Simulation summary

When As at an interstitial site (As_i) in tin tantalum oxide (SnTaO3) in C2 is calculated with a hydrogen-like model (on r2SCAN's band mass) (remark: a hydrogen-like estimate), the defect's donor level, below the conduction-band bottom is 0.00 eV and the defect's deepest level, from the nearer band edge is 0.01 eV.
When Cl at an interstitial site (Cl_i) in ZnIn4P4S in R3m is calculated with r2SCAN, against HSE06's band edges, the defect's donor level, below the conduction-band bottom is 1.17 eV, the defect's acceptor level, above the valence-band top is 0.17 eV and the defect's deepest level, from the nearer band edge is 0.17 eV.
When a Mo substitutional on In (Mo_In) in strontium indium oxide (SrIn2O4) in Pnma is calculated with r2SCAN, against HSE06's band edges, the defect's donor level, below the conduction-band bottom is 0.21 eV and the defect's deepest level, from the nearer band edge is 1.55 eV.
We ran r2SCAN, against HSE06's band edges on interstitial Ni in Ba2Bi2O5 in P21/c and found that its defect's donor level, below the conduction-band bottom is 0.78 eV and its defect's deepest level, from the nearer band edge is 1.36 eV.
When interstitial H in Au3SnP7 in P21/m is calculated with a hydrogen-like model (on r2SCAN's band mass) (remark: a hydrogen-like estimate), the defect's donor level, below the conduction-band bottom is 0.01 eV and the defect's deepest level, from the nearer band edge is 0.01 eV.
We ran r2SCAN, against HSE06's band edges on a Mn substitutional on P (Mn_P) in β-CdP2 in P43212 and found that its defect's donor level, below the conduction-band bottom is 1.62 eV, its defect's acceptor level, above the valence-band top is 1.40 eV, its defect's deepest level, from the nearer band edge is 0.74 eV, its peak of the defect's emission is 1.20 eV and its defect's classical barrier to capture is 1.71 eV.
We ran a hydrogen-like model (on r2SCAN's band mass) on a Cl substitutional on O (Cl_O) in rock salt ZnO (remark: a hydrogen-like estimate) and found that its defect's donor level, below the conduction-band bottom is 0.01 eV and its defect's deepest level, from the nearer band edge is 0.01 eV.
We ran r2SCAN, against HSE06's band edges on Pd on Ge's site in ZnBeGe2N4 in I-4 and found that its defect's donor level, below the conduction-band bottom is 2.90 eV, its defect's acceptor level, above the valence-band top is 1.95 eV and its defect's deepest level, from the nearer band edge is 1.88 eV.